| formula | space group | system | theory | average nearest-neighbour interatomic distance [Å] | film thickness t from the outermost nuclear positions [Å] | minimum distance between any two atoms [Å] |
|---|---|---|---|---|---|---|
| ZnSiO3(001) surface | C2/m, no. 12 | 5.5-Å-thick slab | PBEsol | 1.770 | 4.132 | 1.705 |